crystal & symmetry & theory & remark & result \\
\hline
NiRhLa & Imma & PET-OMat-S (machine-learned potential) & - & Voigt–Reuss–Hill shear modulus 35.53 GPa; Young's modulus (Voigt–Reuss–Hill average) 96.50 GPa; ν$_{H}$ 0.358; speed of sound (longitudinal, polycrystalline) 4.134 km s⁻¹; transverse acoustic velocity v$_{T}$ in polycrystalline form 1.944 km s⁻¹; Debye temperature from elastic wave velocities 250.0 K \\
Cu$_{2}$SiSe$_{2}$Te & Imm2 & PBEsol & - & Voigt–Reuss–Hill shear modulus 29.94 GPa; Young's modulus (Voigt–Reuss–Hill average) 78.71 GPa; ν$_{H}$ 0.314; speed of sound (longitudinal, polycrystalline) 4.455 km s⁻¹; transverse acoustic velocity v$_{T}$ in polycrystalline form 2.319 km s⁻¹; Debye temperature from elastic wave velocities 276.1 K \\
AgCu$_{3}$Ba$_{2}$O$_{4}$ & C2/m & MACE-MPA-0 (machine-learned potential) & - & Voigt–Reuss–Hill shear modulus 16.71 GPa; Young's modulus (Voigt–Reuss–Hill average) 45.83 GPa; ω$_{max}$(Γ) of the simulation cell 564.4 cm-1; energy of mixing ΔE$_{mix}$ (reference states: BaCu$_{2}$O$_{2}$ and BaAg$_{2}$O$_{2}$, both in space group I41/amd) -2.005 meV atom⁻¹; ν$_{H}$ 0.371; speed of sound (longitudinal, polycrystalline) 3.680 km s⁻¹ \\
CdCaSi$_{2}$N$_{4}$ & I$\bar{4}$ & SevenNet-0 (machine-learned potential) & - & Voigt–Reuss–Hill shear modulus 62.59 GPa; Young's modulus (Voigt–Reuss–Hill average) 164.1 GPa; C11 283.2 GPa; C12 95.72 GPa; C13 125.8 GPa; C33 135.3 GPa \\
SnCa$_{3}$Se$_{4}$ & Pm$\bar{3}$m & PBEsol & - & Voigt–Reuss–Hill shear modulus 31.01 GPa; Young's modulus (Voigt–Reuss–Hill average) 77.59 GPa; ω$_{max}$(Γ) of the simulation cell 188.1 cm-1; ν$_{H}$ 0.251; speed of sound (longitudinal, polycrystalline) 4.568 km s⁻¹; transverse acoustic velocity v$_{T}$ in polycrystalline form 2.633 km s⁻¹ \\
In$_{3}$Te$_{2}$S$_{2}$ & C2/m & PET-OMat-S (machine-learned potential) & - & Voigt–Reuss–Hill shear modulus 17.83 GPa; Young's modulus (Voigt–Reuss–Hill average) 45.80 GPa; ω$_{max}$(Γ) of the simulation cell 206.2 cm-1; ν$_{H}$ 0.284; speed of sound (longitudinal, polycrystalline) 3.218 km s⁻¹; transverse acoustic velocity v$_{T}$ in polycrystalline form 1.766 km s⁻¹ \\
AuSr$_{2}$As & R3m & MACE-MPA-0 (machine-learned potential) & - & Voigt–Reuss–Hill shear modulus 12.54 GPa; Young's modulus (Voigt–Reuss–Hill average) 33.49 GPa; C11 52.39 GPa; C12 29.90 GPa; C13 21.69 GPa; C33 53.44 GPa \\
CuPd$_{2}$Mg & P4/mmm & PET-OMAD-S (machine-learned potential) & doubtful: it relaxed to a cell whose proportions differ from the given one's by over 8% & Voigt–Reuss–Hill shear modulus 46.37 GPa; Young's modulus (Voigt–Reuss–Hill average) 124.5 GPa; C11 206.0 GPa; C12 77.45 GPa; C13 123.3 GPa; C33 135.9 GPa \\
ScHfMo4 & F-43m & PET-MAD-S 1.6 (machine-learned potential) & - & Voigt–Reuss–Hill shear modulus 63.83 GPa; Young's modulus (Voigt–Reuss–Hill average) 167.3 GPa; C11 216.0 GPa; C12 112.5 GPa; C44 73.46 GPa; ν$_{H}$ 0.310 \\
FeMn$_{2}$Ge & F$\bar{4}$3m & r²SCAN & doubtful & Voigt–Reuss–Hill shear modulus 30.09 GPa; Young's modulus (Voigt–Reuss–Hill average) 84.17 GPa; C11 139.1 GPa; C12 138.1 GPa; C44 97.88 GPa; ν$_{H}$ 0.399 \\
PdLaSb & F$\bar{4}$3m & PET-OMat-S (machine-learned potential) & - & Voigt–Reuss–Hill shear modulus 35.26 GPa; Young's modulus (Voigt–Reuss–Hill average) 91.46 GPa; C11 134.3 GPa; C12 45.49 GPa; C44 30.20 GPa; ν$_{H}$ 0.297 \\
Ga7P3AsSb3 & R3m & PET-MAD-S 1.6+D3(BJ) (machine-learned potential) & - & Voigt–Reuss–Hill shear modulus 38.64 GPa; Young's modulus (Voigt–Reuss–Hill average) 96.55 GPa; C11 118.8 GPa; C12 36.97 GPa; C13 32.19 GPa; C33 138.2 GPa \\
Y$_{2}$MgGeO$_{6}$ & R$\bar{3}$ & PBEsol & - & Voigt–Reuss–Hill shear modulus 62.80 GPa; Young's modulus (Voigt–Reuss–Hill average) 163.8 GPa; C11 283.2 GPa; C12 125.9 GPa; C13 53.86 GPa \\
Al$_{4}$YLi & P$\bar{3}$m1 & PET-OMat-S (machine-learned potential) & - & Voigt–Reuss–Hill shear modulus 36.96 GPa; Young's modulus (Voigt–Reuss–Hill average) 92.90 GPa; C11 127.0 GPa; C12 34.36 GPa; C13 31.73 GPa; C33 123.8 GPa \\
Y2C3N6 & C2/m & PBEsol & - & Voigt–Reuss–Hill shear modulus 45.37 GPa; Young's modulus (Voigt–Reuss–Hill average) 119.5 GPa; ν$_{H}$ 0.317; speed of sound (longitudinal, polycrystalline) 6.851 km s⁻¹; transverse acoustic velocity v$_{T}$ in polycrystalline form 3.549 km s⁻¹; Debye temperature from elastic wave velocities 509.8 K \\
ordered Si$_{0.5}$Ge$_{0.5}$S$_{2}$ & I4$_{1}$/a & MACE-MPA-0+D3(BJ) (machine-learned potential) & - & Voigt–Reuss–Hill shear modulus 12.95 GPa; Young's modulus (Voigt–Reuss–Hill average) 32.68 GPa; ω$_{max}$(Γ) of the simulation cell 531.2 cm-1; energy of mixing ΔE$_{mix}$ (reference states: GeS$_{2}$ and SiS$_{2}$, both in space group P42/nmc) -10.78 meV atom⁻¹; ν$_{H}$ 0.261 \\
ZnRb$_{2}$GeS$_{4}$ & I$\bar{4}$2m & PET-OMAD-S (machine-learned potential) & - & Voigt–Reuss–Hill shear modulus 15.91 GPa; Young's modulus (Voigt–Reuss–Hill average) 39.95 GPa; C11 47.68 GPa; C12 12.18 GPa; C13 7.87 GPa; C33 105.9 GPa \\
Mg2AlGa3O8 & Cm & MACE-MPA-0+D3(BJ) (machine-learned potential) & - & Voigt–Reuss–Hill shear modulus 96.77 GPa; Young's modulus (Voigt–Reuss–Hill average) 249.2 GPa; ω$_{max}$(Γ) of the simulation cell 721.6 cm-1; energy of mixing ΔE$_{mix}$ (reference states: MgAl$_{2}$O$_{4}$ and MgGa$_{2}$O$_{4}$, both in space group Cmcm) 3.933 meV atom⁻¹; ν$_{H}$ 0.287; speed of sound (longitudinal, polycrystalline) 7.837 km s⁻¹ \\
Ag$_{2}$YSi$_{2}$ & I4/mmm & PET-OMat-S (machine-learned potential) & - & Voigt–Reuss–Hill shear modulus 48.57 GPa; Young's modulus (Voigt–Reuss–Hill average) 125.0 GPa; C11 150.1 GPa; C12 64.41 GPa; C13 72.30 GPa; C33 163.0 GPa \\
C4Nb7Mo & P3m1 & PET-MAD-S 1.6 (machine-learned potential) & - & Voigt–Reuss–Hill shear modulus 70.02 GPa; Young's modulus (Voigt–Reuss–Hill average) 189.0 GPa; ω$_{max}$(Γ) of the simulation cell 618.1 cm-1; energy of mixing ΔE$_{mix}$ (reference states: CMo$_{2}$ and CNb$_{2}$, both in space group P$\bar{3}$m1) -4.904 meV atom⁻¹; ν$_{H}$ 0.350; speed of sound (longitudinal, polycrystalline) 6.199 km s⁻¹ \\
Cd3Zn2Se2Te3 & R3m & PET-OMat-S (machine-learned potential) & - & Voigt–Reuss–Hill shear modulus 16.46 GPa; Young's modulus (Voigt–Reuss–Hill average) 43.51 GPa; C11 66.31 GPa; C12 29.21 GPa; C13 25.20 GPa; C33 73.91 GPa \\
Ti6Ga2C & P4/mmm & PET-MAD-S 1.6 (machine-learned potential) & - & Voigt–Reuss–Hill shear modulus 53.01 GPa; Young's modulus (Voigt–Reuss–Hill average) 139.1 GPa; C11 222.0 GPa; C12 95.92 GPa; C13 89.59 GPa; C33 142.5 GPa \\
Cs3KRb2Au3F3 & Cm & PET-MAD-S 1.6 (machine-learned potential) & - & Voigt–Reuss–Hill shear modulus 7.81 GPa; Young's modulus (Voigt–Reuss–Hill average) 20.30 GPa; ν$_{H}$ 0.300; speed of sound (longitudinal, polycrystalline) 2.228 km s⁻¹; transverse acoustic velocity v$_{T}$ in polycrystalline form 1.191 km s⁻¹; Debye temperature from elastic wave velocities 125.3 K \\
TiZn$_{2}$GeO$_{6}$ & R3 & SevenNet-l3i5 (machine-learned potential) & - & Voigt–Reuss–Hill shear modulus 77.96 GPa; Young's modulus (Voigt–Reuss–Hill average) 204.1 GPa; ω$_{max}$(Γ) of the simulation cell 712.7 cm-1; energy of mixing ΔE$_{mix}$ (reference states: ZnTiO$_{3}$ and ZnGeO$_{3}$, both in space group R3c) -6.464 meV atom⁻¹; ν$_{H}$ 0.309; speed of sound (longitudinal, polycrystalline) 7.086 km s⁻¹ \\